Computed values

adsorbed CHCC on Al-terminated Al3Ti(110)
functional: rev-vdW-DF2
nearest surface Al distance from adsorbate C: 1.98 Å
nearest surface Ti distance from adsorbate C: 2.20 Å
r_max(C–C), adsorbate-internal bonds: 1.39 Å
r(C–H) within the adsorbate: 1.10 Å

CF2CCHC(CF2)OH adsorbed on Al-terminated θ-CuAl2(001)
functional: rev-vdW-DF2
remark: some starts fell apart, so it may be short-lived
nearest surface Al distance from adsorbate C: 2.02 Å
r(O–C) within the adsorbate: 1.34 Å
r_max(C–C), adsorbate-internal bonds: 1.52 Å
length of the longest C-F bond within the adsorbed species: 1.50 Å

chd adsorbed on Al-terminated RuAl(100), chd: 1,3-cyclohexadiene
functional: rev-vdW-DF2
nearest surface Al distance from adsorbate C: 2.09 Å
r_max(C–C), adsorbate-internal bonds: 1.54 Å

CCCC adsorbed on Al/Sc-terminated Al3Sc(111)
functional: rev-vdW-DF2
nearest surface Al distance from adsorbate C: 2.02 Å
nearest surface Sc distance from adsorbate C: 2.23 Å
r_max(C–C), adsorbate-internal bonds: 1.35 Å

adsorbed CH3CH2CH2CH on the Al-terminated γ-TiAl(110) surface
functional: rev-vdW-DF2
nearest surface Al distance from adsorbate C: 2.19 Å
nearest surface Ti distance from adsorbate C: 2.26 Å
nearest surface Ti distance from adsorbate H: 1.95 Å
r(C–H) within the adsorbate: 1.16 Å
r_max(C–C), adsorbate-internal bonds: 1.55 Å

acac adsorbed on Al/Ni-terminated NiAl(110) precovered with 12.8 Al per nm², 0.94 nm² cell, acac: acetylacetonate
functional: rev-vdW-DF2
remark: the surface itself rearranges
nearest surface Al distance from adsorbate C: 2.02 Å
nearest surface Al distance from adsorbate O: 1.86 Å
r_max(C–C), adsorbate-internal bonds: 1.51 Å
length of the longest C-O bond within the adsorbed species: 1.63 Å

MgCp2 adsorbed on bare α-Al2O3(0001), molecular adsorbate, areal density 0.73 nm⁻²
functional: r2SCAN+rVV10
remark: partly dissociated, with a bond stretched by over 18%
minimum C-Al distance between adsorbate C and surface Al: 2.10 Å
minimum Mg-O distance between adsorbate Mg and surface O: 1.97 Å
largest change in Mg-C bond length on adsorption: 2.079 Å
largest change in C-C bond length on adsorption: -0.035 Å

CCC on Al/Rh-terminated RhAl(110)
functional: rev-vdW-DF2
nearest surface Al distance from adsorbate C: 2.02 Å
nearest surface Rh distance from adsorbate C: 2.15 Å
d(C–C) in the adsorbate: 1.35 Å

Cp adsorbed on Al-terminated Al3Ta(110)
functional: rev-vdW-DF2
nearest surface Al distance from adsorbate C: 2.27 Å
r_max(C–C), adsorbate-internal bonds: 1.44 Å